Simulation summary

With r2SCAN, we obtain for potassium hexafluoroarsenate (KAsF<sub>6</sub>) (R-3) a calculated density of 3.43 g/cc, a formation energy ΔE<sub>cp</sub> relative to the most competing phases of -243 meV atom⁻¹ and a cohesion energy of 3.77 eV atom⁻¹.
With r2SCAN, we obtain for Gd<sub>2</sub>SnS<sub>5</sub> (Pbam) a calculated energy gap of 0.41 eV.
With r2SCAN, we obtain for IrPb<sub>2</sub> (Fd-3m) a calculated energy gap of 0.00 eV.
Calculations on NaGeO(PO<sub>4</sub>) (Pna2<sub>1</sub>) with DD-r²SCANH with spin-orbit coupling yield a calculated energy gap of 8.15 eV.